DFT results

SrCa2F6 in P-31m by vdW-DF-cx -> calculated minimum direct band gap 6.827 eV
tetragonal YCuOSe in P4/nmm, at 5 GPa by HSE06 -> calculated minimum direct band gap 2.685 eV [experiment: YCuOSe (P4/nmm) at ambient pressure: optical gap 2.58 eV (polycrystal, bulk)]
rhombohedral B2PSb in R3m, at 4 GPa by HSE06 -> calculated minimum direct band gap 2.385 eV
rhombohedral ordered Mg0.6Zn0.4S0.6Se0.4 in R3m by LAK -> calculated minimum direct band gap 3.053 eV
ScGaAl2N4 in Cm, -3% uniaxial strain along [001], other dimensions held by TASK -> calculated minimum direct band gap 4.947 eV
Cs3K2AgSb2 in R-3m, -3% biaxial strain in the (0001) plane by r2SCAN -> calculated minimum direct band gap 1.869 eV
Cd6TeS5 in Cm by B1WC -> calculated minimum direct band gap 1.530 eV
tetragonal AgHg2ScSe4 in I-42m by LDA -> calculated minimum direct band gap 0.736 eV
rhombohedral Cs2RbRhF6 in R-3, under +2.25% shear between [11-20] and [0001] by mTASK -> calculated minimum direct band gap 3.284 eV
α-WO3 in P4/ncc, +3% strain along the [110] axis, no transverse cell relaxation by rev-vdW-DF2 -> calculated minimum direct band gap 0.805 eV [experiment: unstrained WO3 (P21/c): smallest direct gap 3.5 eV (direct optical gap, photoelectrochemical)]
rhombohedral TeSeO6 in R-3 by DD-RSH-CAM -> calculated minimum direct band gap 3.617 eV
orthorhombic PbTi2O5 in Pmmn, at 3 GPa by TPSSh -> calculated minimum direct band gap 3.047 eV